Calculated properties

formula & symmetry & case & method & ionization potential [eV] \\
\hline
CdMn$_2$Br$_6$ & - & sheet & DFT (LDA) & 6.54 \\
NbOBr$_2$ & P$\bar{1}$ & sheet, 1L nanosheet & HSE12s & 6.51 \\
AuRhO$_2$ & P6$_3$/mmc & (10$\bar{1}$0) surface, 13.3 Å thick film & hybrid DFT (HSE06) & 5.25 \\
Mg3BN3 & P4/mmm & (110) surface, 6.5 Å film & HSE12s & 4.46 \\
Cd2HgTe3 & - & (100) film, about 14 Å thick ({11-20} on the underlying hexagonal axes), with Se for the outermost Te & PBEsol+D3(BJ)-ATM & 5.40 \\
SnPtO$_4$ & C2/m & sheet, 1L nanosheet & rVV10 & 7.51 \\
LaAuS2 & Pmma & (001) surface, 11.5 Å film & r²SCAN+rVV10+SOC & 4.56 \\
Ba$_2$HgPSb & P2$_1$/m & (010) surface, 11.7 Å thick film & TASK & 3.47 \\